strontium mononitride (SrN) in C2/m, monoclinic, (1 1 0)-oriented surface, film thickness 9.0 Å by r2SCAN => γ_surf 0.8 J/m2
BiAu₂BaSb (1 0 0) surface in P4/nmm, tetragonal, film thickness 4.9 Å by PBEsol => density of states within about 0.2 eV of the Fermi energy 0.282 states/eV per atom
C14 Be2W in P63/mmc, Zr substituting for W, 1 in 12 by LDA (remark: doubtful: it includes the strain energy of another functional's geometry) => substitution energy 1.4 eV
SrO₃ in Aea2, orthorhombic by r2SCAN => θD^el 307.7 K
NaH4AsO5 in P21/m, N substituting for O (next to 1 As and 3 H), 5% N by PBEsol (remark: doubtful: the cells may differ in a second way, such as a distortion that only some of them made, so their differences needn't come from the stated change) => calculated widest band gap in the vicinity of the Fermi level 3.730 eV, calculated energy separation between the highest filled and lowest empty states 0.096 eV
MoSi2-type AlAu₂, Sn_Al, 1 out of 16 by HSE06 => density of states within about 0.4 eV of the Fermi energy 0.192 states/eV per atom
Ba3Ga2Al3 in P63/mmc, K substituting for Ba (14-fold site), 1 in 12 by HSE06 (remark: doubtful: it includes the strain energy of another functional's geometry) => substitution energy 1.4 eV
Mn2CoNi in C2/m by HSE06 => calculated bandgap energy 0.0 eV
ordered MoAs₀.₅P₀.₅ in P6̄m2, hexagonal, Mo_As×, simulation box of 36 atoms by r2SCAN => average outward displacement of the defect's nearest neighbors 0.078 Å, max. displacement of host atoms 0.251 Å
Mg5Cu4Zn in P4/mmm, (110) surface, 8.8 Å film by optPBE-vdW (remark: doubtful: the differences between the cells may be largely numerical noise or rounding) => workfunction 4.0 eV
Nb₁₀Si₇ in P3̄1m, trigonal, Zn_Si (6-fold site), 1 out of 14 by r2SCAN => substitution energy 1.4 eV
fischesserite AuAg₃Se₂, Pb_Au, 1 out of 4 by PBEsol => substitution energy 0.7 eV